First-principles data

* NaHfZrN3 (No. 12): r2SCAN+D3(BJ)-ATM (remark: doubtful: it includes the strain energy of another functional's geometry) E_mix (ref. NaHf2N3 and NaZr2N3, both P-3m1) 1.118 meV per atom